Computed values

compound; symmetry; system; theory; remark; surface energy [J/m²]
RhPd2In6(0001) surface; P-3m1, trigonal; slab thickness = 10.8 Å; WC; doubtful: it includes the strain energy of another functional's geometry; 0.88
YB2C(100) surface; Pbam, orthorhombic; slab thickness = 6.7 Å; MS-B86bl; doubtful: it includes the strain energy of another functional's geometry; 2.36
Tl2PtCl5Br(100) surface; I4mm, tetragonal; slab thickness = 13.8 Å; DFT-LDA; doubtful: it includes the strain energy of another functional's geometry; 0.16
MgPd3Au3(0001) surface; P63/m, hexagonal; slab thickness = 9.3 Å; EAM (force field); -; 1.02
Au3Sn4(100) surface; C2/m, monoclinic; slab thickness = 3.8 Å; WC; doubtful: it includes the strain energy of another functional's geometry; 0.94
Hf4MoPd3(110) surface; P4/mmm, tetragonal; slab thickness = 11.5 Å; SOGGA; doubtful: it includes the strain energy of another functional's geometry; 2.03
BaMgH4(110) surface; Cmcm, orthorhombic; slab thickness = 11.8 Å; r2SCAN meta-GGA; -; 0.59
SrCuNiP2; I-4m2; (100) surface, 10.0 Å film; SevenNet-l3i5 (machine-learned potential); -; 0.70
CrZn4(110) surface; I4/m, tetragonal; slab thickness = 4.2 Å; HSE06 hybrid DFT; doubtful: it includes the strain energy of another functional's geometry; 1.01
Tl2ZnF4; I4/mmm; (100) surface, 8.2 Å film; PET-MAD-S 1.6 (machine-learned potential); -; 0.29
Zr5MoRh4(110) surface; P4/mmm, tetragonal; slab thickness = 7.0 Å; r2SCAN+SOC; -; 1.80
SrHOI(11-20) surface; P63mc, hexagonal; slab thickness = 8.4 Å; DFT (PBEsol); -; 0.32
BaMg2Zn2Ge2(11-20) surface; R-3m, rhombohedral; slab thickness = 4.5 Å; r2SCAN meta-GGA; -; 0.57
NbWMo3(100) surface; I4mm, tetragonal; slab thickness = 11.1 Å; r2SCAN+SOC; doubtful: it includes the strain energy of another functional's geometry; 3.62
NbVMo3(001) surface; Cmcm, orthorhombic; slab thickness = 8.8 Å; r2SCAN meta-GGA; -; 2.79
potassium hexafluoroarsenate(V); C2/m, monoclinic; (010) slab, slab thickness = 3.8 Å; DFT (PBEsol); -; 0.06